Simulation summary

r²SCAN+rVV10 shifted to the HSE06 gap predicts that Bi3ScS6 (R-3) has a long-wavelength limit of the optical refractive index n_∞ of 3.06, a high-frequency dielectric constant of 9.37, a 589 nm refractive index of 3.52, an optical anisotropy Δn in the long-wavelength limit of 0.159, a double refraction for 589 nm light of 0.260 and a direct absorption onset at α = 1 μm⁻¹ of 2.57 eV.